{"formula": "amorphous HfO₂ with 6.7×10¹⁴ OH/cm²", "case": "reaction C2H6ClOSi* + H* → C2H7ClOSi at a full inhibitor layer of dichlorodimethylsilane (bound by SiMe2Cl2 + H* → SiC2H6Cl* + HCl; 3.3 per nm²), 1.19 nm² supercell", "xc": "transition-state theory on optB88-vdW//r²SCAN+rVV10", "remark": "r2SCAN+rVV10 missed its lab check on layers' densities and losses; one patch of a glass that a learned potential made", "Arrhenius activation energy of desorption of the gaseous product (250 °C) [eV]": 0.95, "log10 of the rate constant of desorption of the gaseous product in s⁻¹ (250 °C)": 9.1}